Calculated properties

[VASP (PBEsol with hybrid band edges)] Si, doped with 10^20.25 cm⁻³ Ga, grown at 700 °C: log10 of the holes per cm³ = 20.22, acceptor level = 0.0431 eV, supersaturation = 0.538 eV
[VASP (PBEsol with hybrid band edges)] 4H-SiC, doped with 10^19.3 cm⁻³ Al, grown at 2000 °C with anion share 1: log10 of the holes per cm³ = 16.91, acceptor level = 0.354 eV, supersaturation = -0.617 eV
[VASP (PBEsol with hybrid band edges)] BP doped to 10^19.6 cm⁻³ with beryllium, grown at 1100 °C in 10^−1 bar of hydrogen with the anion chemical potential a fraction 0.5 of the way from the anion-poor to the anion-rich limit, and subsequently annealed at 600 °C: log10 of the holes per cm³ = 19.59, acceptor level = 0.0792 eV, supersaturation = 0.394 eV
[our DFT code (r2SCAN)] GaAs doped to 10^19.6 cm⁻³ with magnesium, grown at 475 °C in 10^−1 bar of hydrogen with the anion chemical potential a fraction 0.5 of the way from the anion-poor to the anion-rich limit, and subsequently annealed at 475 °C: log10 of the holes per cm³ = 19.60, acceptor level = 0.0208 eV, log10 of the compensating charge per cm³ = 16.43, supersaturation = 0.379 eV
[our DFT code (r2SCAN)] crystal of CuGaO2 with magnesium doping of 10^20.5 per cm³, thermally annealed at 450 °C following 1100 °C growth at anion share 0.7 and copper share 1 under hydrogen at 10^−1 bar (remark: hydrogen from H2 or its compound with the anion, whichever gives it the lower chemical potential): log10 of the holes per cm³ = 20.23, acceptor level = 0.452 eV
[VASP (PBEsol with hybrid band edges)] Ta-doped WS2 (10^19.2 cm⁻³) grown at 1100 °C with an anion share of 0: log10 of the holes per cm³ = 17.83, supersaturation = -0.919 eV
[our DFT code (r2SCAN)] Nb-doped MoSe2 (10^20.67 cm⁻³) grown at 1100 °C with an anion share of 0.7: log10 of the holes per cm³ = 20.67, acceptor level = 0.0840 eV, log10 of the solubility per cm³ = 21.01, supersaturation = -0.233 eV
[VASP (PBEsol with hybrid band edges)] Nb-doped WSe2 (10^20.55 cm⁻³) grown at 900 °C with an anion share of 0.5: log10 of the holes per cm³ = 20.55, log10 of the solubility per cm³ = 20.69, supersaturation = -0.0771 eV
[VASP (PBEsol with hybrid band edges)] Si, doped with 10^20.02 cm⁻³ B, grown at 1200 °C: log10 of the holes per cm³ = 20.02, acceptor level = 0.0274 eV, log10 of the solubility per cm³ = 19.95, supersaturation = 0.0394 eV
[HSE06 defect energies in mass action] Cd-doped GaSe (10^17 cm⁻³) grown at 750 °C with an anion share of 1: log10 of the holes per cm³ = 15.79, log10 of the compensating charge per cm³ = 14.04
[our DFT code (r2SCAN)] Li-doped ZnSe (10^17.05 cm⁻³) grown at 720 °C with an anion share of 1: log10 of the holes per cm³ = 17.24, acceptor level = 0.0820 eV, log10 of the compensating charge per cm³ = 13.31, supersaturation = -0.995 eV
[VASP (PBEsol with hybrid band edges)] Ge, doped with 10^19.84 cm⁻³ Ga, grown at 700 °C: log10 of the holes per cm³ = 19.84, supersaturation = -0.375 eV
[our DFT code (r2SCAN)] 450 °C-annealed AlSb with a GaSb content of 28% and zinc doping of 10^19.35 cm⁻³ (growth conditions: 700 °C, anion share 0.7, 10^−1 bar hydrogen): log10 of the holes per cm³ = 19.35, log10 of the compensating charge per cm³ = 14.28, supersaturation = -0.627 eV
[VASP (PBEsol)] MoS2, doped with 10^19.5 cm⁻³ Nb, grown at 900 °C with anion share 1: log10 of the holes per cm³ = 19.04, acceptor level = 0.0980 eV, supersaturation = -0.742 eV
[our DFT code (r2SCAN)] GaSb with 10% GaAs, doped with 10^19.3 cm⁻³ Be, grown at 480 °C with anion share 0.7: log10 of the holes per cm³ = 19.30, acceptor level = 0.0110 eV, supersaturation = -0.423 eV
[VASP (PBEsol)] Zn-doped GaSb (10^19.6 cm⁻³) grown at 700 °C with an anion share of 0.4: log10 of the holes per cm³ = 19.72, log10 of the compensating charge per cm³ = 15.25, log10 of the solubility per cm³ = 20.66, supersaturation = -0.584 eV
[VASP (PBEsol with hybrid band edges)] 500 °C-annealed GaAs with a GaP content of 50% and magnesium doping of 10^18.5 cm⁻³ (growth conditions: 1000 °C, anion share 0.78, 10^−2 bar hydrogen): log10 of the holes per cm³ = 18.48, log10 of the solubility per cm³ = 18.90, supersaturation = -0.197 eV
[HSE (33% exact exchange) defect energies in mass action] InP doped to 10^18.3 cm⁻³ with zinc, grown at 475 °C in 10^−1 bar of hydrogen with the anion chemical potential a fraction 0.33 of the way from the anion-poor to the anion-rich limit, and subsequently annealed at 475 °C: log10 of the holes per cm³ = 17.05, log10 of the compensating charge per cm³ = 17.84
[VASP (PBEsol with hybrid band edges)] GaSb doped to 10^18.3 cm⁻³ with beryllium, grown at 400 °C in 10^−1 bar of hydrogen with the anion chemical potential a fraction 0.6 of the way from the anion-poor to the anion-rich limit, and subsequently annealed at 400 °C: log10 of the holes per cm³ = 18.30, acceptor level = 0.0101 eV, log10 of the compensating charge per cm³ = 12.65, supersaturation = -0.297 eV
[VASP (PBEsol with hybrid band edges)] InAs, doped with 10^20 cm⁻³ Zn, grown at 700 °C with anion share 0.5: log10 of the holes per cm³ = 19.14, log10 of the solubility per cm³ = 20.78, supersaturation = -0.104 eV
[our DFT code (r2SCAN)] As-doped (10^19.3 cm⁻³) ZnTe alloyed with 10% CdTe and grown at 1000 °C with an anion share of 0.2: log10 of the holes per cm³ = 19.30, log10 of the compensating charge per cm³ = 14.48
[VASP (PBEsol with hybrid band edges)] Zn-doped (10^18.5 cm⁻³) GaSb alloyed with 10% AlSb and grown at 525 °C with an anion share of 0.2: log10 of the holes per cm³ = 18.51, log10 of the solubility per cm³ = 19.91, supersaturation = -0.494 eV
[VASP (PBEsol with hybrid band edges)] Cd- and Se-doped GaSb (N_Cd = 10^19.6 cm⁻³, N_Se = 10^18.3 cm⁻³, T_growth = 400 °C, anion share = 1): log10 of the holes per cm³ = 19.58, log10 of the compensating charge per cm³ = 16.54, log10 of the solubility per cm³ = 10.88, supersaturation = 0.0308 eV
[VASP (PBEsol with hybrid band edges)] Zn-doped (10^19.25 cm⁻³) InP alloyed with 25% GaP and grown at 725 °C with an anion share of 0.7: log10 of the holes per cm³ = 18.48, acceptor level = 0.0368 eV, log10 of the compensating charge per cm³ = 18.79, supersaturation = 0.197 eV